First-principles data

| formula | symmetry | system | theory | remark | result |
|---|---|---|---|---|---|
| PS$_{2}$SbTa$_{2}$ | Cm | - | GGA-PBE | doubtful: the average over energy may be far from the value at the Fermi level itself, and can even change the other way | density of states within about 0.4 eV of the Fermi energy 0.361 states/eV per atom |
| LiSc | P4/mmm | superlattice period 3 + 3 | LAK | - | density of states within about 0.4 eV of the Fermi energy 1.063 states/eV per atom |
| 6R-Se$_{2}$Ta | - | - | DFT-LDA | - | density of states within about 0.4 eV of the Fermi energy 0.542 states/eV per atom |
| ordered Mo$_{0.5}$W$_{0.5}$Si$_{2}$ | P4/mmm | superlattice period 1 + 1 | GGA-PBEsol | - | density of states within about 0.4 eV of the Fermi energy 0.128 states/eV per atom |
| N$_{2}$NbZr | P4/mmm | - | DFT-LDA | - | density of states within about 0.4 eV of the Fermi energy 0.415 states/eV per atom |
| C$_{4}$HfNbTa$_{2}$V$_{2}$ | Pc | superlattice period 2 + 2 | AM05 | - | density of states within about 0.4 eV of the Fermi energy 0.332 states/eV per atom |
| SrPd2AsSb | I4mm | - | r²SCAN | - | density of states within about 0.4 eV of the Fermi energy 0.401 states/eV per atom |
| Hf2Zr2CN3 | Cm | 4 + 4 superlattice | r²SCAN | - | density of states within about 0.4 eV of the Fermi energy 0.265 states/eV per atom |
| NbS$_{2}$Se$_{2}$W | P3m1 | superlattice period 4 + 4 | PBE+D3(BJ) | doubtful | density of states within about 0.4 eV of the Fermi energy 0.396 states/eV per atom |
| YAuSn | P63mc | - | GGA-PBE | doubtful | density of states within about 0.4 eV of the Fermi energy 0.182 states/eV per atom |
| GeSiTiZr | P2$_{1}$ | superlattice period 2 + 2 | GGA-PBE | - | density of states within about 0.4 eV of the Fermi energy 0.396 states/eV per atom |
| MoSe$_{4}$Ta | P$\bar{6}$m2 | - | r2SCAN+rVV10 | - | density of states within about 0.4 eV of the Fermi energy 0.341 states/eV per atom |
| Au3CuSn2Sb2 | P2 | 2 + 2 superlattice | GGA-PBE | - | density of states within about 0.4 eV of the Fermi energy 0.420 states/eV per atom |
| TiSeS | P-3m1 | 2 + 2 superlattice | PBE+D3(BJ) | doubtful | density of states within about 0.4 eV of the Fermi energy 0.295 states/eV per atom |
| TaTiW | Imma | - | r²SCAN | doubtful | density of states within about 0.4 eV of the Fermi energy 0.756 states/eV per atom |
| Hf$_{3}$Ta$_{3}$Ti$_{2}$ | Pmma | superlattice period 2 + 2 | GGA-PBE | - | density of states within about 0.4 eV of the Fermi energy 1.694 states/eV per atom |
| Cu3Te2 | P4mm | - | PBEsol+SOC | - | density of states within about 0.4 eV of the Fermi energy 0.371 states/eV per atom |
| Ni$_{3}$Sb$_{2}$Sn$_{2}$ | Cm | - | GGA-PBE | - | density of states within about 0.4 eV of the Fermi energy 0.425 states/eV per atom |
| AgMgY | P6$_{3}$/mmc | - | r²SCAN | - | density of states within about 0.4 eV of the Fermi energy 0.733 states/eV per atom |
| hcp Li | P63/mmc | - | LAK | - | density of states within about 0.4 eV of the Fermi energy 0.419 states/eV per atom |
| TiGeSi | F222 | - | revPBE | - | density of states within about 0.4 eV of the Fermi energy 0.376 states/eV per atom |
| CoIr | R$\bar{3}$m | superlattice period 2 + 2 | GGA-PBE | - | density of states within about 0.4 eV of the Fermi energy 1.253 states/eV per atom; spin polarization around the Fermi energy -27.72 %; maximum local spin moment 1.673 μB; Drude plasma energy ħω_p averaged over directions 6.849 eV; Drude plasma frequency for light polarized in the basal plane 7.182 eV; unscreened plasma frequency along c 6.130 eV |
| TaNbCN | P3m1 | 4 + 4 superlattice | GGA-PBE | - | density of states within about 0.4 eV of the Fermi energy 0.479 states/eV per atom |
| ZrWSn2S8 | C2/m | - | DFT-LDA | - | density of states within about 0.4 eV of the Fermi energy 0.381 states/eV per atom |